crystal, symmetry, theory, result
Cd₂SbAt, I4̄2d, r2SCAN+rVV10, 4d-projected electron count per Cd site in the occupied bands 10; occupied Cd 4d band center relative to the valence band maximum -8.37 eV; 5s-projected electron count per Sb site in the occupied bands 1.8; occupied Sb 5s band center relative to the valence band maximum -8.57 eV; 5p-projected electron count per Sb site in the occupied bands 4.5; occupied Sb 5p band center relative to the valence band maximum -1.38 eV
HfTiMoRh, F4̄3m, DFT-r2SCAN, "4d-projected electron count per Rh site in the occupied bands 8.2; rhodium 4d band centre (filled states only, Fermi level at zero) -2.99 eV"
K₃CeNp₂S₆, C2/m, r2SCAN+rVV10, 5f-projected electron count per Np site in the occupied bands 4.2; occupied Np 5f band center relative to the valence band maximum -0.87 eV; 3p-projected electron count per S site in the occupied bands 4.8; occupied S 3p band center relative to the valence band maximum -3.32 eV
Hf₃Ru₅B₂, P4/mbm, DFT-r2SCAN, "5d-projected electron count per Hf site in the occupied bands 2.8; hafnium 5d band centre (filled states only, Fermi level at zero) -2.47 eV; 4d-projected electron count per Ru site in the occupied bands 7.3; ruthenium 4d band centre (filled states only, Fermi level at zero) -2.49 eV; 2p-projected electron count per B site in the occupied bands 2.4; boron 2p band centre (filled states only, Fermi level at zero) -4.01 eV"
Ta₂IrGa₃, P6₃/mmc, DFT-r2SCAN, "5d-projected electron count per Ta site in the occupied bands 4.0; tantalum 5d band centre (filled states only, Fermi level at zero) -2.25 eV; 5d-projected electron count per Ir site in the occupied bands 8.0; iridium 5d band centre (filled states only, Fermi level at zero) -3.50 eV; 4s-projected electron count per Ga site in the occupied bands 0.9; gallium 4s band centre (filled states only, Fermi level at zero) -8.15 eV"
RbGeCl₃, P2₁/m, r2SCAN+rVV10, 4p-projected electron count per Rb site in the occupied bands 6.0; occupied Rb 4p band center relative to the valence band maximum -9.15 eV; 4s-projected electron count per Ge site in the occupied bands 1.8; occupied Ge 4s band center relative to the valence band maximum -5.29 eV; 4p-projected electron count per Ge site in the occupied bands 1.8; 3p-projected electron count per Cl site in the occupied bands 5.5
BaMgAgGe₂, I4̄m2, DFT-r2SCAN, "5p-projected electron count per Ba site in the occupied bands 6.0; barium 5p band centre (filled states only, Fermi level at zero) -13.47 eV; 4d-projected electron count per Ag site in the occupied bands 9.8; silver 4d band centre (filled states only, Fermi level at zero) -4.89 eV; 4s-projected electron count per Ge site in the occupied bands 1.6; germanium 4s band centre (filled states only, Fermi level at zero) -8.36 eV"
TaNb₃W₂Mo₆, Immm, DFT-r2SCAN, "4d-projected electron count per Mo site in the occupied bands 5.2; molybdenum 4d band centre (filled states only, Fermi level at zero) -2.42 eV"
KBiP₄O₁₂, P2₁/c, DFT-r2SCAN, 3p-projected electron count per K site in the occupied bands 6.0; occupied K 3p band center relative to the valence band maximum -11.15 eV; 6s-projected electron count per Bi site in the occupied bands 1.9; occupied Bi 6s band center relative to the valence band maximum -7.16 eV; 6p-projected electron count per Bi site in the occupied bands 1.1; occupied Bi 6p band center relative to the valence band maximum -4.81 eV
C24H20Br2N2O4, P-1, r2SCAN+rVV10, 2p-projected electron count per N site in the occupied bands 3.3; occupied N 2p band center relative to the valence band maximum -3.06 eV; 4p-projected electron count per Br site in the occupied bands 5.0; occupied Br 4p band center relative to the valence band maximum -2.11 eV
Zr₅MoZn₄, P4/mmm, DFT-r2SCAN, "4d-projected electron count per Zr site in the occupied bands 3.4; zirconium 4d band centre (filled states only, Fermi level at zero) -1.62 eV; 4d-projected electron count per Mo site in the occupied bands 5.5; molybdenum 4d band centre (filled states only, Fermi level at zero) -1.51 eV; 3d-projected electron count per Zn site in the occupied bands 9.9; zinc 3d band centre (filled states only, Fermi level at zero) -7.18 eV"
YbVO3, P-1, r2SCAN+U, "5d-projected electron count per Yb site in the occupied bands 1.0; ytterbium 5d band centre (filled states only, Fermi level at zero) -5.22 eV; 4f-projected electron count per Yb site in the occupied bands 13.3; ytterbium 4f band centre (filled states only, Fermi level at zero) -1.41 eV; 3d-projected electron count per V site in the occupied bands 3.1; vanadium 3d band centre (filled states only, Fermi level at zero) -3.40 eV"
Ca₃Ir₄Si₄, I4̄3m, DFT-r2SCAN, "5d-projected electron count per Ir site in the occupied bands 8.3; iridium 5d band centre (filled states only, Fermi level at zero) -3.31 eV; 3p-projected electron count per Si site in the occupied bands 3.1; silicon 3p band centre (filled states only, Fermi level at zero) -3.68 eV"
Na₂LaInI₆, R3, r2SCAN+rVV10, 5d-projected electron count per La site in the occupied bands 1.7; 4f-projected electron count per La site in the occupied bands 0.2; occupied La 4f band center relative to the valence band maximum -1.50 eV; 5s-projected electron count per In site in the occupied bands 1.9; occupied In 5s band center relative to the valence band maximum -2.56 eV; 5p-projected electron count per In site in the occupied bands 1.0
SrIn2Ga, Amm2, DFT-r2SCAN, "5s-projected electron count per In site in the occupied bands 1.2; indium 5s band centre (filled states only, Fermi level at zero) -5.66 eV; 5p-projected electron count per In site in the occupied bands 2.2; indium 5p band centre (filled states only, Fermi level at zero) -2.94 eV; 4s-projected electron count per Ga site in the occupied bands 1.3; gallium 4s band centre (filled states only, Fermi level at zero) -6.00 eV"
CaLaCuSe₃, Pnma, r2SCAN+rVV10, 5d-projected electron count per La site in the occupied bands 1.9; 4f-projected electron count per La site in the occupied bands 0.2; occupied La 4f band center relative to the valence band maximum -1.70 eV; 3d-projected electron count per Cu site in the occupied bands 9.7; occupied Cu 3d band center relative to the valence band maximum -2.11 eV; 4p-projected electron count per Se site in the occupied bands 4.9
RhSbP, P21/c, DFT-r2SCAN, 3p-projected electron count per P site in the occupied bands 3.5; occupied P 3p band center relative to the valence band maximum -3.84 eV
Y₂CuSe, Cmcm, DFT-r2SCAN, "4d-projected electron count per Y site in the occupied bands 2.1; yttrium 4d band centre (filled states only, Fermi level at zero) -2.45 eV; 3d-projected electron count per Cu site in the occupied bands 9.7; copper 3d band centre (filled states only, Fermi level at zero) -3.16 eV; 4p-projected electron count per Se site in the occupied bands 4.6; selenium 4p band centre (filled states only, Fermi level at zero) -4.87 eV"
hexagonal close-packed Rh, -, DFT-r2SCAN, "4d-projected electron count per Rh site in the occupied bands 8.1; rhodium 4d band centre (filled states only, Fermi level at zero) -3.23 eV"
Nd₃OsO₇, Cmcm, DFT-r2SCAN, 5d-projected electron count per Nd site in the occupied bands 1.2; occupied Nd 5d band center relative to the valence band maximum -3.32 eV; 5d-projected electron count per Os site in the occupied bands 5.3; occupied Os 5d band center relative to the valence band maximum -4.23 eV; 2p-projected electron count per O site in the occupied bands 4.9; occupied O 2p band center relative to the valence band maximum -3.05 eV
Y₃IrPdAgIn₃, P6̄, DFT-r2SCAN, "4d-projected electron count per Ag site in the occupied bands 9.7; silver 4d band centre (filled states only, Fermi level at zero) -5.55 eV; 5s-projected electron count per In site in the occupied bands 1.2; indium 5s band centre (filled states only, Fermi level at zero) -5.87 eV; 5p-projected electron count per In site in the occupied bands 2.3; indium 5p band centre (filled states only, Fermi level at zero) -2.44 eV"
CsLuP₂O₇, P2₁/c, DFT-r2SCAN, 5p-projected electron count per Cs site in the occupied bands 6.0; occupied Cs 5p band center relative to the valence band maximum -6.02 eV; 5d-projected electron count per Lu site in the occupied bands 1.2; occupied Lu 5d band center relative to the valence band maximum -3.50 eV; 4f-projected electron count per Lu site in the occupied bands 14; occupied Lu 4f band center relative to the valence band maximum -1.33 eV
CaGeIrO₅, C2/c, DFT-r2SCAN, 2p-projected electron count per O site in the occupied bands 5.0; occupied O 2p band center relative to the valence band maximum -4.37 eV
CrMnRu, Imma, DFT-r2SCAN, "3d-projected electron count per Cr site in the occupied bands 5.1; chromium 3d band centre (filled states only, Fermi level at zero) -2.62 eV; 3d-projected electron count per Mn site in the occupied bands 5.8; manganese 3d band centre (filled states only, Fermi level at zero) -2.65 eV; 4d-projected electron count per Ru site in the occupied bands 7.3; ruthenium 4d band centre (filled states only, Fermi level at zero) -2.82 eV"
CsCeP₂S₆, P2₁/c, r2SCAN+rVV10, 5p-projected electron count per Cs site in the occupied bands 6.0; occupied Cs 5p band center relative to the valence band maximum -8.18 eV; 5d-projected electron count per Ce site in the occupied bands 1.7; 4f-projected electron count per Ce site in the occupied bands 1.2; occupied Ce 4f band center relative to the valence band maximum -0.18 eV; 3p-projected electron count per P site in the occupied bands 2.9
RbSiTe₃, P1̄, r2SCAN+rVV10, 4p-projected electron count per Rb site in the occupied bands 6.0; occupied Rb 4p band center relative to the valence band maximum -11.10 eV; 3p-projected electron count per Si site in the occupied bands 2.5; 5s-projected electron count per Te site in the occupied bands 1.8; occupied Te 5s band center relative to the valence band maximum -10.56 eV; 5p-projected electron count per Te site in the occupied bands 4.4
ZrFePt₂, P4/mmm, DFT-r2SCAN, "4d-projected electron count per Zr site in the occupied bands 3.1; zirconium 4d band centre (filled states only, Fermi level at zero) -3.59 eV; 3d-projected electron count per Fe site in the occupied bands 6.7; iron 3d band centre (filled states only, Fermi level at zero) -2.80 eV; 5d-projected electron count per Pt site in the occupied bands 8.9; platinum 5d band centre (filled states only, Fermi level at zero) -4.27 eV"
CrTa2O5N, Cmmm, r2SCAN+U, 3d-projected electron count per Cr site in the occupied bands 4.1; occupied Cr 3d band center relative to the valence band maximum -2.46 eV; 5d-projected electron count per Ta site in the occupied bands 2.3; occupied Ta 5d band center relative to the valence band maximum -4.56 eV; 2p-projected electron count per O site in the occupied bands 4.9; occupied O 2p band center relative to the valence band maximum -3.82 eV
KUPuBr₆, P3̄1c, r2SCAN+U, 3p-projected electron count per K site in the occupied bands 6.0; occupied K 3p band center relative to the valence band maximum -15.66 eV; 6d-projected electron count per U site in the occupied bands 1.5; 5f-projected electron count per U site in the occupied bands 3.2; occupied U 5f band center relative to the valence band maximum -1.53 eV; 6d-projected electron count per Pu site in the occupied bands 1.2
Nd3TaO7, Cmcm, DFT-r2SCAN, 5d-projected electron count per Nd site in the occupied bands 1.2; occupied Nd 5d band center relative to the valence band maximum -2.33 eV; 5d-projected electron count per Ta site in the occupied bands 2.3; occupied Ta 5d band center relative to the valence band maximum -3.74 eV; 2p-projected electron count per O site in the occupied bands 4.9; occupied O 2p band center relative to the valence band maximum -1.92 eV
Ir₅Zn₂SiB₂, P4/mbm, DFT-r2SCAN, "2p-projected electron count per B site in the occupied bands 2.6; boron 2p band centre (filled states only, Fermi level at zero) -5.94 eV"
CaLa₆Rh₄, P1, DFT-r2SCAN, "5d-projected electron count per La site in the occupied bands 2.2; lanthanum 5d band centre (filled states only, Fermi level at zero) -1.88 eV; 4f-projected electron count per La site in the occupied bands 0.2; lanthanum 4f band centre (filled states only, Fermi level at zero) -1.99 eV; 4d-projected electron count per Rh site in the occupied bands 8.3; rhodium 4d band centre (filled states only, Fermi level at zero) -2.59 eV"